First-principles data

HSE06 predicts that Pb at the Ta position (next to 4 N and 2 O) in γ-TaNO (1 out of 16) has a ΔE$_{sub}$ of 8.90 eV.
MS1 gives Er at the Ta position in orthorhombic Ta$_{2}$O$_{5}$ (space group Cmmm, no. 65) (1 out of 12) (remark: doubtful: it includes the strain energy of another functional's geometry) a ΔE$_{sub}$ of 3.02 eV.
r²SCAN predicts that Na at the In position in cubic InTe (space group Fm$\bar{3}$m, no. 225) (1 out of 16) has a ΔE$_{sub}$ of -1.32 eV.
PBEsol+D3(BJ) gives Au at the Zn position in tetragonal BaZnGe$_{3}$ (space group I4mm, no. 107) (1 out of 5) (remark: doubtful: it includes the strain energy of another functional's geometry) a ΔE$_{sub}$ of -0.63 eV.
HSE06 gives Zn at the Bi position (site 2 of 2) in rhombohedral Ge$_{2}$Bi$_{2}$Te$_{5}$ (space group R3m, no. 160) (1 out of 8) (remark: doubtful: it includes the strain energy of another functional's geometry) a ΔE$_{sub}$ of -0.35 eV.
r²SCAN predicts that Mg at the Ca position in rhombohedral Ca$_{2}$Rh$_{3}$Pt (space group R$\bar{3}$m, no. 166) (1 out of 8) has a ΔE$_{sub}$ of 0.84 eV.
LDA predicts that P substituting for As (site 1 of 3) in Al5As3Sb2 (space group R3m) (1 in 21) (remark: doubtful: it includes the strain energy of another functional's geometry) has a ΔE$_{sub}$ of -0.13 eV.
HSE06 predicts that P at the O position (site 4 of 4) in orthorhombic NbVO$_{5}$ (space group Pnma, no. 62) (1 out of 20) has a ΔE$_{sub}$ of 5.51 eV.
LDA predicts that Sn at the Al position in monoclinic Na$_{2}$Al$_{2}$SSe$_{3}$ (space group C2, no. 5) (1 out of 8) (remark: doubtful: it includes the strain energy of another functional's geometry) has a ΔE$_{sub}$ of 2.31 eV.
PBEsol+D3(BJ) gives N at the S position in orthorhombic CuAlSTe (space group I2$_{1}$2$_{1}$2$_{1}$, no. 24) (1 out of 8) (remark: doubtful: it includes the strain energy of another functional's geometry) a ΔE$_{sub}$ of 1.38 eV.
vdW-DF predicts that Si at the Bi position in cubic K$_{3}$Bi (space group Fm$\bar{3}$m, no. 225) (1 out of 8) (remark: doubtful: it includes the strain energy of another functional's geometry) has a ΔE$_{sub}$ of 2.63 eV.
r²SCAN+D3(BJ) predicts that B at the N position (next to 1 Hf and 5 Zr) in tetragonal ordered Hf$_{0.6}$Zr$_{0.4}$N (space group I4/mmm, no. 139) (1 out of 25) (remark: doubtful: it includes the strain energy of another functional's geometry) has a ΔE$_{sub}$ of 2.36 eV.
HSE06 gives Ge substituting for In (site 2 of 2) in IrIn8O8 (space group I4/mmm) (1 in 16) (remark: doubtful: it includes the strain energy of another functional's geometry) a ΔE$_{sub}$ of -0.85 eV.
PET-OMat-S (machine-learned potential) predicts that Sb substituting for Ge in Sr2ZrGeO6 (space group Fm-3m) (1 in 4) has a ΔE$_{sub}$ of 1.56 eV.
HSE06 predicts that Sn substituting for Mg in MgTi (space group P4/nmm) (1 in 18) (remark: doubtful: it includes the strain energy of another functional's geometry) has a ΔE$_{sub}$ of -0.56 eV.
LDA predicts that Ag at the Pd position (site 4 of 4) in tetragonal YPd$_{9}$In$_{2}$ (space group P4/mmm, no. 123) (1 out of 18) (remark: doubtful: it includes the strain energy of another functional's geometry) has a ΔE$_{sub}$ of 0.20 eV.
r²SCAN+rVV10 predicts that Zn substituting for Cu (9-fold site) in KCu3Se2 (space group C2/m) (1 in 18) has a ΔE$_{sub}$ of 0.50 eV.
PBEsol predicts that In at the Zn position (next to 4 Te) in tetragonal HgZnSeTe (space group P$\bar{4}$m2, no. 115) (1 out of 8) has a ΔE$_{sub}$ of 0.77 eV.
PET-OMat-S (machine-learned potential) gives In at the Cd position (site 1 of 5) in trigonal Cd$_{5}$ZnS$_{5}$Te (space group P3m1, no. 156) (1 out of 20) a ΔE$_{sub}$ of 0.58 eV.
r²SCAN predicts that W at the Nb position (next to 3 S and 3 Se) in trigonal Li$_{2}$Nb$_{2}$Se$_{3}$S (space group P3m1, no. 156) (1 out of 8) has a ΔE$_{sub}$ of 3.09 eV.
PBEsol gives As at the Si position in wurtz-stannite Cu$_{2}$HgSiS$_{4}$ (1 out of 4) a ΔE$_{sub}$ of 2.43 eV.
LDA gives In at the Sn position in tetragonal Ga$_{2}$SnBi$_{2}$ (space group I4/mmm, no. 139) (1 out of 5) (remark: doubtful: it includes the strain energy of another functional's geometry) a ΔE$_{sub}$ of -0.09 eV.
PBEsol gives Ag at the Pd position (next to 6 Pd and 8 Sc) in tetragonal Sc$_{4}$RhPd$_{3}$ (space group P4/mmm, no. 123) (1 out of 12) a ΔE$_{sub}$ of 1.20 eV.
r²SCAN+SOC predicts that Cd at the Ta position in rock salt TaC (space group Fm$\bar{3}$m, no. 225) (1 out of 27) has a ΔE$_{sub}$ of 4.99 eV.